DFT results

MACE-MPA-0 (machine-learned potential) run on Fe3Ni2 in R-3m finished: mean atomic volume = 11.7 Å3/atom
PBEsol+DMFT run on hexagonal NbB2, (10-10) biaxial strain, ε = +2.4% finished: largest screened d-shell local moment in the paramagnetic phase = 0.061 μB, max. d-shell μ_inst = 1.682 μB, quasiparticle mass renormalisation = 1.072
rVV10 run on CH4P2Te in P21212, at 0.5 GPa (remark: doubtful: the gap is so narrow that the bands may be crossed or inverted) finished: computed minimum vertical band gap = 0.735 eV
PBEsol run on Ba3IrO5 in Immm, orthorhombic finished: lattice parameter along the a axis = 3.860 Å, b lattice parameter = 6.141 Å, cell parameter along the c axis = 12.44 Å, theoretical density = 7.706 g/cm³, mean NN distance = 2.258 Å